Crystal & Space group & Functional & Remark & Net magnetic moment [μB per atom] \\
\hline
Mg11GeSe8S4 & R-3m & r2SCAN meta-GGA & - & 0.00 \\
SrSnSe2 & P4/nmm & optB86b-vdW & - & 0.00 \\
Ir3Sb3Te8 & Cmcm & r2SCAN meta-GGA & - & 0.00 \\
Mg2Fe3Ni9P7 & P2_1/m & r2SCAN meta-GGA & - & 0.00 \\
GaSbSiSe2 & P63mc & r2SCAN+rVV10 & - & 0.00 \\
Ba15Lu15ScIr4O45 & P1 & r2SCAN meta-GGA & - & 0.00 \\
TlAg8V7F48 & P2_1/m & r2SCAN meta-GGA & the magnetic order is undecided & 0.00 \\
NaYMnWO6 & P-1 & r2SCAN meta-GGA & - & 0.00 \\
HfZrOs2Ir2Al2 & P-4m2 & r2SCAN meta-GGA & - & 0.00 \\
TlSbO3 & P6_322 & r2SCAN+rVV10 & - & 0.00 \\
MoIr5Pt2 & R-3m & r2SCAN meta-GGA & - & 0.00 \\
TaAu12 & Im-3 & r2SCAN meta-GGA & - & 0.00 \\